Computed values

Compound; System; Theory; Remark; Result
S diffusion along the Ru(0001)/Ti-terminated TiN(111) coincidence interface; matched at 16:13 surface cells, rotated by 13.9°, TiN strained by 0.3% and 0.3%; PBEsol; "the same calculation in r2SCAN missed its lab check; an idealized interface"; "energy of substitutional S above the most favourable S configuration there 0.00 eV; ΔE(S_Ru–V_Ru) vs. the lowest-energy S configuration there 1.05 eV; ΔE_int for S (interstitial or interstitialcy, relative to the most stable S state there) 1.18 eV"
Ti on the Ni site at the (111) twin boundary in MnP-type NiSi; one solute atom per 1.14 nm²; PBEsol; "not checked against measurements; may depend strongly on the coverage; the cut leaves faces that lie above the crystal's plain ones"; Rice-Wang strengthening energy per solute atom (positive = strengthening, negative = embrittling), solute left at its as-cleaved site 0.40 eV
polar o-phase (Pca21) ZrO2 (001) film with 6 layers of metal ions and vacuum on both sides; polar axis c, 1×2 cell, with 2 × (OH⁻ added on the positive face and H⁺ added on the negative face), doped with 2 Dy for Zr and 1 O vacancy per 53 Å² cell, dopants in the outermost cation layer at the polarization's negative face; PBEsol on r2SCAN+rVV10 geometries; "not checked against measurements; sensitive to the arrangement of H"; doping-induced change in the vacuum level difference (positive polar surface minus negative polar surface) -0.19 eV
amorphous indium gallium zinc oxide with an atomic ratio of In:Ga:Zn = 1:3:6; In atom (bonded to 5 O at 2.00 to 2.31 Å), defect-free, quenched sample 8; r2SCAN with semicore states; "such values missed their lab check, which had only other elements; a learned potential made the glass"; ¹¹⁵In NMR quadrupolar coupling parameter C_Q -413 MHz